Calculated properties

4H-silicon carbide, iridium in an interstitial position, 4H polytype, charge 0, spin 1/2, about C1 symmetry, nucleus: C with 4 Si at 1.82 to 2.06 Å and 1 Ir at 2.15 Å, 3.36 Å from the atom with the most spin by HSE06 → isotropic ¹³C hyperfine coupling a 1.24 MHz, axial ¹³C hyperfine coupling b (A∥ = a + 2b) 6.35 MHz, net spin on the atom (in its Voronoi cell) 0.062 electrons, net s spin on the atom (in its PAW sphere) 0.001 electrons, net p spin on the atom (in its PAW sphere) 0.030 electrons
diamond (carbon), carbon–magnesium defect pair (C(i)–Mg(C)), charge -1, spin 1/2, about Cs symmetry, nucleus: C with 4 C at 1.38 to 1.55 Å, 1.38 Å from the atom with the most spin by PBEsol on HSE06 geometries → isotropic ¹³C hyperfine coupling a -18.1 MHz, axial ¹³C hyperfine coupling b (A∥ = a + 2b) -1.87 MHz, net spin on the atom (in its Voronoi cell) 0.011 electrons